[RPBE//rev-vdW-DF2] the reaction AlH2(EtCp)* → AlH(EtCp)* + H* on Al-terminated Ni2Al3(10-11) (remark: an adsorbate's ring lies on the surface, and has nearly left its metal; the top lies below the separated reactants or products): activation barrier relative to the adsorbed reactant = -0.45 eV
[optB88-vdW on rev-vdW-DF2 geometries] bare (100) surface of TiN, ordered monolayer of the thiol C6HF5S (R-SH → RS* + ½ H2, R = pentafluorophenyl), 3.2 molecules per nm², 2 per cell (remark: not checked against measurements; noisy by about 0.05 eV): WF of the uncoated surface = 3.19 eV
[hybrid DFT (HSE06)] 4H-SiC (P63mc), vanadium (V, which isn't a vacancy) on Si's site next to interstitial C, 4H polytype, charge +1, spin 1, on the quasi-cubic site of Si, about C3v symmetry, nucleus: C with 3 Si at 1.85 to 1.86 Å and 1 V at 1.97 Å, 1.97 Å from the atom with the most spin, mean of 3 alike (remark: the ground state is unsure): isotropic HFCC for ¹³C = -3.00 MHz, anisotropic ¹³C HFC A_aniso (A∥ = A_iso + 2A_aniso) = 3.78 MHz, Voronoi spin population of the atom = 0.067 electrons, p-projected spin magnetization within the atom's PAW sphere = 0.028 electrons
[optB86b-vdW on r2SCAN geometries] Al2Cu (No. 140), Bi diffusing by the vacancy mechanism, on Al's site, paired with a vacancy of Al, rich limits set by the pure elements or spontaneous vacancies, ignoring other compounds (remark: the same calculation in r2SCAN missed its lab check; an upper bound; diffusion in real samples may be far faster): Ea for diffusion, equilibrium cv, Cu-rich = 1.54 eV, Ea for diffusion, equilibrium cv, Al-rich = 1.78 eV
[DD-PBE0 on HSE06 geometries] rutile SnO2 (P42/mnm), Ga on Sn's site next to interstitial H, charge +1, spin 1/2, about C1 symmetry, nucleus: Sn with 6 O at 2.02 to 2.18 Å, 2.18 Å from the atom with the most spin: Voronoi spin population of the atom = -0.006 electrons
[r2SCAN+rVV10] a-InGaZnO4 slab with a surface OH concentration of 6.9 per nm², reaction O-ZnCl* + H2O → O-Zn(OH)* + HCl (co-reactant's ligand exchange; following O-H* + ZnCl2 → O-ZnCl* + HCl; the grafted Zn is bonded to one O and one OH of the surface), 1.16 nm² cell (remark: one patch of a glass that a learned potential made): d(Zn–O) of the new bond in the product = 1.87 angstrom
[DFT (r2SCAN)] zinc at the Σ5 (310)[001] symmetric tilt grain boundary in bcc tungsten, substituting on the most open W site, one solute atom per 0.79 nm² (remark: this method missed its lab check): segregation energy from substitutional solution in bulk tungsten (negative when the solute is bound) = -0.18 eV
[HSE06 on r2SCAN geometries] amorphous In-Ga oxide (In:Ga = 2:1), In atom (bonded to 5 O and 1 H; to 5 O without the defect; 1.88 Å from the defect) at interstitial H (charge -1; as H on metal; nearest metals Ga at 1.8 Å, In at 1.9 Å, Ga at 2.5 Å, Ga at 2.9 Å and Ga at 3.1 Å) (remark: such values missed their lab check, which had only other elements; a learned potential made the glass; usually not the lowest form at this charge): nuclear quadrupole interaction constant C_Q(¹¹⁵In) = 303 MHz
[PBEsol + non-self-consistent spin-orbit coupling on rescaled r2SCAN geometries] Ta2N (P-3m1), free-standing 3.92 nm thick (0001) film, 24 atomic layers, both faces Ta-terminated and cut 1.26 Å above the next N layer: g(EF), electronic density of states per atom at the Fermi level = 0.361 states/(eV atom)
[r2SCAN on PBEsol geometries] Ta (No. 229), S interstitial at a ⟨100⟩ edge dislocation, Burgers vector ⟨100⟩, line along ⟨011⟩, glide plane (011), one defect per 9.3 Å of line (remark: this method missed its lab check): Eb to the dislocation, positive if attractive = 2.73 eV
[hybrid DFT (HSE06)] Aurivillius-phase SrBi2Ta2O9 (Cmc21), Si on Bi's site (remark: not checked against measurements): highest stable charge state = 1 e, lower limit of the stable charge states = 0.00 e
[hybrid DFT (HSE06)] m-HfO2, defect pair of C substituting for O and Nb substituting for Hf, in its lowest form at each charge (remark: its two charges lie on unlike sites or axes; not checked against measurements): (+2/-1) transition level above the valence band = 2.66 eV, ∂(ε(+2/-1) − E_VBM)/∂P = 2 meV/GPa, pressure coefficient of the energy separation from the (+2/-1) level up to the CBM = -2 meV/GPa
[HISS] anatase TiO2, Al substituting for Ti, net spin 2 μB at charge +1 and 1 μB at charge 0 (remark: the same atoms are lower as another defect; such values missed their lab check): vertical transition energy for radiative electron capture, initial charge state +1 = 1.63 eV
[rev-vdW-DF2 on r2SCAN+rVV10 geometries] amorphous GeSe2, reaction Ge-Se + H2O → Ge-OH + H-Se of one molecule with one Ge-Se bond, at one 2.4 Å bond picked as typical, with the attacked Ge bonded to 4 Se, and the leaving Se to 2 Ge at an angle of 101° to the bond (remark: the same calculation in r2SCAN+rVV10 missed its lab check on reaction energies; a learned potential made the glass): net reaction energy E_rxn (reference: molecule in vacuum and empty glass matrix, negative values favorable) = 0.54 eV
[r2SCAN+rVV10//rev-vdW-DF2] reaction Ni(dmap)2* → Ni(CH3N(CH3)CH2C(CH3)O)(dmap)* + H* on Al/Ni-terminated NiAl(110) precovered with 4.9 Al(CH3) per nm², 1.64 nm² cell, dmap: 1-dimethylamino-2-propoxide (remark: the same calculation in rev-vdW-DF2 missed its lab check on clean surfaces' barriers; the barrier may be too high, as the path starts above the reactants' lowest state; any barrier to entering the layer is left out): apparent activation energy relative to the gas-phase reactant = -0.14 eV
[HSE06 on r2SCAN geometries] amorphous In-Zn-O with In:Zn = 1:5, O atom (bonded to 2 In and 2 Zn; 2.85 Å from the defect) at an O vacancy (charge 0; the missing O was bonded to 4 Zn; nearest metals Zn at 1.6 Å, Zn at 1.7 Å, Zn at 1.8 Å, Zn at 2.5 Å and In at 3.0 Å) (remark: such values missed their lab check; a learned potential made the glass; it may ionize in a larger cell): ¹⁷O NMR quadrupolar coupling parameter C_Q = 2.75 MHz
[harmonic transition-state theory on optB88-vdW//rev-vdW-DF2] the reaction CH3CH2OH* → CH3CHOH* + H* on Ru(0001) precovered with 11.8 F per nm², 1.02 nm² cell (remark: the same calculation in rev-vdW-DF2 missed its lab check on clean surfaces' barriers; any barrier to entering the layer is left out): log10(sr) at 300 °C, with sr the reactive sticking coefficient without blocking by the layer = -7.0
[TASK on r2SCAN+rVV10 geometries] 2H-MoTe2 (P63/mmc) substitutionally doped with bromine to 4.1×10²⁰ cm⁻³ (1.56% of the tellurium sites), bulk layered crystal, periodic array of neutral dopants, at the undoped r2SCAN+rVV10 lattice, site symmetry 3m, no spin-orbit coupling (remark: not checked against measurements; another form is close in energy, and other methods may prefer it): number of conduction electrons per impurity atom = 1
[ωB97M-V/C-PCM//B3LYP-D4] scission of the hafnium–oxygen bond of Hf(OH)3-OY(OH)2(H2O), a cluster model of doped or mixed HfO2, by HF in water, 3 further explicit waters, etchant at 1 mol/L, a path on which the metal first binds the new group (remark: this method missed its lab check; a structure keeps a stray imaginary mode; the metal has fewer neighbors than in many solids, so may react far more easily than its film; the metal may hold too few waters; ωB97M-V's barriers on metals are below measured ones; forms with a further bridge, which can be much lower, were left out): maximum Gibbs energy rise from the reactants or any minimum to a later transition state at 25 °C = 60.7 kJ/mol, common logarithm of the transition-state theory (TST) rate per bond per second in 1 molar etchant at 25 °C = 2.2
[rev-vdW-DF2//r2SCAN+rVV10] bare In0.5Ga0.5As(110), etch step *AsH + HF(g) → F (on 1 Ga) + *AsH-H (HF splitting its H-F bond; once the site has reacted with 1 HF), 1.46 nm² cell (remark: not checked against measurements; the alloy is an ordered stand-in): pre-reaction adsorption energy (negative = favorable) = -0.96 eV, product energy relative to the separated reactants = 0.05 eV
[HSE06-D3(BJ)//r2SCAN+rVV10] Si0.5Ge0.5(100)-(2×1), with one F on each dimer atom, etch step (*Si)GeF3 + *Ge-F → *Si + *Ge + GeF4(g) (GeF4 leaving, with a neighbour's F; once the site has reacted with 2 F2), at the Ge that starts bonded to F at 1.70, F at 1.76, F at 1.76, F at 2.27 and Si at 2.37 Å, whose 2.37 Å bond breaks, 1.22 nm² cell (remark: r2SCAN+rVV10 missed its lab check on desorption; may include the relief of strain in an etched pit; one random arrangement of the alloy): ΔEr (final state: separated products) = 1.52 eV, energy required to desorb the volatile reaction product = 0.44 eV
[hybrid DFT (HSE06)] YAG (Y3Al5O12) (Ia-3d), Nb on Y's site: shortest Nb–O separation, defect charge +2 = 2.08 angstrom, displacement of Nb from the lattice site in charge state +2 = 0.01 angstrom, shortest Nb–O separation, defect charge +1 = 2.15 angstrom, displacement of Nb from the lattice site in charge state +1 = 0.00 angstrom, shortest Nb–O separation, defect charge 0 = 2.26 angstrom, displacement of Nb from the lattice site in charge state 0 = 0.00 angstrom
[harmonic transition-state theory on optB88-vdW//rev-vdW-DF2] reaction Ir(C2H4)2(Cp)* → Ir(cyclo[CCHCHCHCH])(C2H4)2* + H* on Ir(211) precovered with 7.7 NH per nm², 1.82 nm² cell (remark: the same calculation in rev-vdW-DF2 missed its lab check on clean surfaces' barriers; any barrier to entering the layer is left out; may be too fast, as any rise to the separated fragments isn't counted): log10(sr) at 300 °C, with sr the reactive sticking coefficient without blocking by the layer = -1.2
[hybrid DFT (HSE06)] monoclinic ZrO2, defect pair of N substituting for O and Ti substituting for Zr, charge 0, spin 1/2, on the O site with 3 Zr at a mean 2.09 Å, about C1 symmetry, nucleus: Zr with 6 O at 2.05 to 2.25 Å and 1 N at 2.18 Å, 2.18 Å from the atom with the most spin (remark: this charge is never the stable one): Voronoi spin population of the atom = 0.003 electrons, net s-electron spin within the atom's projector augmented-wave sphere = -0.002 electrons, atomic d spin population ρd (PAW sphere) = -0.003 electrons, Nf↑ − Nf↓ in the atom's PAW sphere = 0.001 electrons